Within r²SCAN, a neutral Sn vacancy in SiSn in F-43m (32-atom cell) (remark: doubtful: the moment doesn't fit the electron count, so bands are partly filled on this k-mesh) is found to have a net μ$_{spin}$ per cell of 0.672 μ_B and a highest spin moment of any atom of 0.027 μ_B.
Within PBEsol, a Si substitutional on Sb in a sheet of BiSbTe$_3$ (14.3% Si-doped, at an in-plane biaxial strain of +0.8%) (remark: doubtful) is found to have a net μ$_{spin}$ per cell of 0.970 μ_B.
Within HSEsol, neutral antisite P on the In sublattice (next to 1 As and 3 P) in trigonal ordered InP$_{0.5}$As$_{0.5}$ in P3m1 (supercell of 36 atoms) is found to have a net μ$_{spin}$ per cell of 0.000 μ_B and a highest spin moment of any atom of 0.000 μ_B.
Within LDA, Al substituting for Co (site 3 of 6) in Co3Zn2 in P3m1 (16.7% Al) (remark: doubtful) is found to have a net μ$_{spin}$ per cell of 5.169 μ_B.
A N substitutional on O (next to 1 Ti) in tetragonal ordered PbZr$_{0.5}$Ti$_{0.5}$O$_3$ in P4mm (with 16.7% nitrogen) was studied in PBEsol, where its net μ$_{spin}$ per cell equals 1 μ_B.
Within rSCAN, a neutral Si vacancy (site 3 of 3) in SnSi5C6 in R3 (24-atom cell) (remark: doubtful: the moment doesn't fit the electron count, so bands are partly filled on this k-mesh) is found to have a net μ$_{spin}$ per cell of 2.865 μ_B and a highest spin moment of any atom of 0.380 μ_B.
Within PBEsol, a neutral Nb vacancy in TaNbO5 in Pmm2 (28-atom cell) (remark: doubtful: the moment doesn't fit the electron count, so bands are partly filled on this k-mesh) is found to have a net μ$_{spin}$ per cell of 2.371 μ_B and a highest spin moment of any atom of 1.029 μ_B.
Within PBEsol, a Sn substitutional on As (site 1 of 3) in rhombohedral ordered AlP$_{0.2}$As$_{0.6}$Sb$_{0.2}$ in R3m (substituted fraction x = 1/12) (remark: doubtful) is found to have a net μ$_{spin}$ per cell of 0.104 μ_B and a highest spin moment of any atom of 0.012 μ_B.
The neutral Al vacancy in trigonal ordered In$_{0.5}$Al$_{0.5}$N in P3m1 (supercell of 36 atoms) was studied in r2SCAN+D3(BJ), where its net μ$_{spin}$ per cell equals 3 μ_B and its highest spin moment of any atom equals 0.508 μ_B.
Within LDA, a Fe substitutional on Ga (next to 3 P and 1 Sb) in monoclinic ordered GaP$_{0.4}$As$_{0.4}$Sb$_{0.2}$ in Cm (substituted fraction x = 1/15) (remark: doubtful: the moment doesn't fit the electron count, so bands are partly filled on this k-mesh) is found to have a net μ$_{spin}$ per cell of 3.978 μ_B and a highest spin moment of any atom of 3.154 μ_B.
P substituting for Se in SnSSe in P21/m (1 in 8) was studied in r2SCAN+rVV10, where its net μ$_{spin}$ per cell equals 1 μ_B and its highest spin moment of any atom equals 0.283 μ_B.
A Br substitutional on S in trigonal ordered GaTe$_{0.25}$Se$_{0.5}$S$_{0.25}$ in P3m1 (substituted fraction x = 1/4) was studied in PBE+D3(BJ) (remark: doubtful), where its net μ$_{spin}$ per cell equals 0.445 μ_B and its highest spin moment of any atom equals 0.031 μ_B.
The neutral Si vacancy (site 3 of 3) in monoclinic ordered Si$_{1.5}$Ge$_{1.5}$N$_4$ in Pm (supercell of 28 atoms) was studied in PBE, where its net μ$_{spin}$ per cell equals 4 μ_B.
Within PBEsol, the neutral As vacancy in orthorhombic ordered Ga$_{0.5}$Al$_{0.5}$P$_{0.75}$As$_{0.25}$ in Amm2 (supercell of 32 atoms) (remark: doubtful) is found to have a net μ$_{spin}$ per cell of 0.222 μ_B and a highest spin moment of any atom of 0.030 μ_B.
Within AM05, a substitutional P impurity in cubic diamond (C) (substituted fraction x = 1/32) (remark: doubtful) is found to have a net μ$_{spin}$ per cell of 0.000 μ_B and a highest spin moment of any atom of 0.000 μ_B.
Within PBEsol, the neutral B vacancy in monoclinic NaMgBO$_3$ in C2/c (supercell of 36 atoms) is found to have a net μ$_{spin}$ per cell of 3 μ_B and a highest spin moment of any atom of 0.814 μ_B.
Within PBE, a Cr substitutional on Ge in ZnGeO$_3$ ilmenite (with 25% chromium) is found to have a net μ$_{spin}$ per cell of 2 μ_B and a highest spin moment of any atom of 2.023 μ_B.
A neutral Al vacancy in GaAlN2 in P3m1 (36-atom cell) was studied in PBEsol, where its net μ$_{spin}$ per cell equals 3 μ_B and its highest spin moment of any atom equals 0.445 μ_B.
Within r2SCAN+rVV10, neutral antisite Mo on the S sublattice (site 3 of 4) in orthorhombic ordered W$_{0.25}$Mo$_{0.75}$S$_2$ in Pmm2 (supercell of 24 atoms) is found to have a net μ$_{spin}$ per cell of 2 μ_B and a highest spin moment of any atom of 1.882 μ_B.
The neutral In vacancy in WZ InP (supercell of 36 atoms) was studied in HSE06+D3(BJ) (remark: doubtful), where its net μ$_{spin}$ per cell equals 3 μ_B.
Within r2SCAN+D3(BJ), a C substitutional on N in a sheet of BN (substituted fraction x = 1/16) is found to have a net μ$_{spin}$ per cell of 1 μ_B and a highest spin moment of any atom of 0.234 μ_B.
A N substitutional on O in tetragonal SrCu$_2$O$_2$ (strontium copper oxide) in I4$_1$/amd (with 12.5% nitrogen) was studied in r²SCAN, where its net μ$_{spin}$ per cell equals 1 μ_B and its highest spin moment of any atom equals 0.327 μ_B.
Within LDA, Zn substituting for In in InGaO3 in R32 (1 in 8) is found to have a net μ$_{spin}$ per cell of 1 μ_B and a highest spin moment of any atom of 0.107 μ_B.
A Br substitutional on Te in trigonal ordered GaTe$_{0.25}$Se$_{0.75}$ in P3m1 (substituted fraction x = 1/4) was studied in PBE+D3(BJ) (remark: doubtful), where its net μ$_{spin}$ per cell equals 0.223 μ_B and its highest spin moment of any atom equals 0.014 μ_B.
Within LDA, Zn substituting for Al (site 2 of 2) in Al5GaN6 in P31m (20% Zn) (remark: doubtful) is found to have a net μ$_{spin}$ per cell of 0.137 μ_B and a highest spin moment of any atom of 0.024 μ_B.
A Cl substitutional on S in alpha-NaFeO2-type KBiS$_2$ (substituted fraction x = 1/14) was studied in RPBE (remark: doubtful), where its net μ$_{spin}$ per cell equals 0.222 μ_B and its highest spin moment of any atom equals 0.044 μ_B.
Within PBEsol, a neutral K vacancy in K2PdCl4 in P4/mmm (under +0.75% of biaxial strain in the (001) plane, 28-atom cell) is found to have a net μ$_{spin}$ per cell of 1 μ_B and a highest spin moment of any atom of 0.122 μ_B.
Within LDA, a neutral Te-on-Sb antisite in GeBi2Sb2Te7 in P-3m1 (36-atom cell) (remark: doubtful) is found to have a net μ$_{spin}$ per cell of 0.443 μ_B and a highest spin moment of any atom of 0.099 μ_B.
Within PBE, a Sc substitutional on Mg in rhombohedral MgO$_2$ (magnesium oxide) in R$\bar{3}$m (substituted fraction x = 1/8) (remark: doubtful) is found to have a net μ$_{spin}$ per cell of 0.250 μ_B and a highest spin moment of any atom of 0.047 μ_B.
Within PBEsol, the neutral Si vacancy (site 3 of 4) in monoclinic GeSi$_2$ in C2/m (supercell of 72 atoms) (remark: doubtful) is found to have a net μ$_{spin}$ per cell of 0.187 μ_B and a highest spin moment of any atom of 0.023 μ_B.
Within vdW-DF-cx, neutral antisite Se on the Mo sublattice in hexagonal ordered W$_{0.5}$Mo$_{0.5}$Se$_2$ in P$\bar{6}$m2 (supercell of 24 atoms) (remark: doubtful: the moment doesn't fit the electron count, so bands are partly filled on this k-mesh) is found to have a net μ$_{spin}$ per cell of 0.625 μ_B and a highest spin moment of any atom of 0.227 μ_B.
Within TPSS, the neutral N self-interstitial in phenacite-type Ge$_3$N$_4$ (supercell of 28 atoms) is found to have a net μ$_{spin}$ per cell of 1 μ_B and a highest spin moment of any atom of 0.323 μ_B.